DFT results

intermediate of the gas-phase silylation WH2Cp2 + SiH4 → WH2(SiH3)Cp + CpH, singlet, containing the reactant's W–C bond and the product's W–Si bond but no other reacting bond | PBE0-D3(BJ)//ωB97X-D3(BJ) (remark: not checked against measurements; strong spin-orbit coupling is left out) | relative enthalpy at 298 K (vs. separated reactants) 79.4 kJ mol⁻¹
the reactant complex of the gas-phase protolysis WH2Cp2 + HI → WHCp2I + H2, singlet | PBE0-D3(BJ)//ωB97X-D3(BJ) (remark: not checked against measurements) | relative enthalpy at 298 K (vs. separated reactants) -39.2 kJ mol⁻¹
reactant complex of the gas-phase abstraction Ru(EtCp)(dmpd) + H → Ru(CH3C(CH2)CHC(CH2)CH2)(EtCp) + H2, doublet; dmpd: 2,4-dimethylpentadienyl | r2SCAN-D4//ωB97X-D3(BJ) (remark: not checked against measurements) | relative enthalpy at 298 K (vs. separated reactants) -92.7 kJ mol⁻¹
intermediate of the gas-phase ligand exchange TaF5 + Al(N(CH3)2)3 → Ta(N(CH3)2)F4 + Al(N(CH3)2)2F, total spin 0, having both the existing and the new bonds | PW6B95-D3(BJ)//ωB97X-D3(BJ) (remark: not checked against measurements) | relative enthalpy at 298 K (vs. separated reactants) -186.1 kJ mol⁻¹
intermediate in the insertion reaction CrO$_{2}$Cl$_{2}$ + SiH$_{2}$ → CrO$_{2}$(SiH$_{2}$Cl)Cl in the gas phase, total spin 0, having both the existing and the new bonds | PW6B95-D3(BJ)//ωB97X-D3(BJ) (remark: not checked against measurements) | relative enthalpy at 298 K (vs. separated reactants) -114.0 kJ mol⁻¹
intermediate of the gas-phase abstraction NiCl2 + CH3 → NiCl + CH3Cl, doublet, with both the old and the new bonds | PBE0-D3(BJ)//ωB97X-D3(BJ) (remark: not checked against measurements; spin-contaminated) | relative enthalpy at 298 K (vs. separated reactants) -95.2 kJ mol⁻¹
product adduct of the vapor-phase abstraction step TiF$_{4}$ + SiH$_{3}$ → TiF$_{3}$ + SiH$_{3}$F, doublet state | ωB97M-V//ωB97X-D3(BJ) (remark: not checked against measurements) | relative enthalpy at 298 K (vs. separated reactants) -137.6 kJ mol⁻¹
pre-reaction complex of the gas-phase protolysis ScCl$_{3}$ + N$_{2}$H$_{4}$ → Sc(NH$_{2}$NH)Cl$_{2}$ + HCl, total electron spin 0 | PW6B95-D3(BJ)//ωB97X-D3(BJ) (remark: not checked against measurements) | relative enthalpy at 298 K (vs. separated reactants) -152.7 kJ mol⁻¹